Computed values

At the harmonic transition-state theory on rev-vdW-DF2 level, the reaction CCHCHC* → 2 CHC* on Al/Ru-terminated RuAl(110) (remark: this method missed its lab check on barriers) shows a log10 of the forward rate constant in s⁻¹ at 200 °C of 2.0, a log10 of the forward rate constant in s⁻¹ at 300 °C of 4.0, a log10 of the forward rate constant in s⁻¹ at 400 °C of 5.4 and a 300 °C reverse rate constant per site at unit coverages, log10(k/s⁻¹) of 6.4. At the harmonic transition-state theory on rev-vdW-DF2 level, Rh(acac)(CO)₂* → Rh(CO)₂* + acac* on Rh(211) with 4.5 Si per nm² preadsorbed (1.78 nm² cell, acac: acetylacetonate) (remark: this method missed its lab check on clean surfaces' barriers; the saddle has no imaginary mode on a rigid slab; an earlier saddle may be higher; may be too fast, as any rise to the separated fragments isn't counted) shows a log10 of the forward rate constant in s⁻¹ at 200 °C of 5.9, a log10 of the forward rate constant in s⁻¹ at 300 °C of 7.0, a log10 of the forward rate constant in s⁻¹ at 400 °C of 7.8 and a reactive sticking coefficient at 300 °C (log10) of 0.0.